Simulation summary

At the r2SCAN+rVV10 level, LaAgCs2I6 (No. 164) shows an average atomic basin volume of cesium from Bader analysis of 43.4 Å³, an average atomic basin volume of silver from Bader analysis of 20.4 Å³, an average atomic basin volume of lanthanum from Bader analysis of 22.0 Å³ and an average atomic basin volume of iodine from Bader analysis of 51.2 Å³.